First-principles data

Calculations on Fe2PdMnCo5 (Cm) with PET-OMat-S (machine-learned potential) yield a ΔE_f of 0.1 eV per atom.
Calculations on GaIn4SeTe4 (#44) with PET-OMAD-S (machine-learned potential) yield a ΔE_f of -0.3 eV per atom.
With MACE-MPA-0 (machine-learned potential), we obtain for Cu2InRh (#119) a ΔE_f of -0.1 eV per atom.
Calculations on Se7Sn5 (#12) with WC (remark: doubtful: it includes the strain energy of another functional's geometry) yield a ΔE_f of -0.4 eV per atom.